First-principles data

compound, case, method, remark, "integrated IR absorption intensity per cell, polarised along the surface normal [km/mol]"
"SiO2 (amorphous, surface OH: 4.1 nm⁻²)", "band of the bend of OH bonded to Si (mixed with the Si-O stretch of OH bonded to Si; motion of the slab's own bonds; the 2nd highest in wavenumber of 4 such; one mode per cell) at the reacting site before the step O-H* + Hf(NEtMe)4 → O-Hf(NEtMe)3* + HNEtMe, slab model with a cell area of 1.5 nm²", r2SCAN+rVV10, "not checked against measurements; one small patch, and a learned potential made the glass", 1.9